DFT results

K4MgCr2F11 in C2/c, no. 15 by r²SCAN+U -> energy above competing phases 35 meV/atom